Mg3TaN3F in No. 221 was studied in PBEsol, where its computed band gap equals 0.0 eV.
Within HSE06, Ba12Hf6Zr5TiO36 in No. 123 is found to have a computed band gap of 4.3 eV.
Tl2BaO4 in P21/m was studied in r²SCANh, where its computed band gap equals 1.9 eV.
the aluminum chromium oxide Al3CrO6 in No. 146 was studied in HSE06, where its computed band gap equals 5.6 eV.
Within r²SCAN, CaMnSiS4 in Ama2 is found to have a computed band gap of 2.5 eV.
Na2HgGeS4 in No. 121 was studied in HSE06, where its computed band gap equals 2.2 eV.
Li2MgSnGeTe4 in No. 160 was studied in HSEsol, where its computed band gap equals 1.1 eV.
When GeTe2 (phase not stated) is measured, the optical gap is 0.81 eV (film, annealed at 160 °C, partly crystallised, Tauc plot). Within HSE06, GeTe2 in No. 72 is found to have a computed band gap of 0.0 eV.
Within HSE06, MgAu2O4 in C2/c is found to have a computed band gap of 2.8 eV.
Within HSE06, Y3CuSnS7 in P63 is found to have a computed band gap of 2.5 eV.
Within HSE06, the sodium silver antimonide Na2AgSb in No. 63 is found to have a computed band gap of 1.1 eV.
CdZnInOF5 in Cmmm was studied in DD-r²SCANH with spin-orbit coupling, where its computed band gap equals 5.4 eV.